Simulation summary

r2SCAN+rVV10 gives the (1 1 0) face of cesium potassium chromium bromide Cs2KCrBr6 (Fm-3m, No. 225) (slab thickness = 15.7 Å) a maximum local spin moment of 2.947 μB.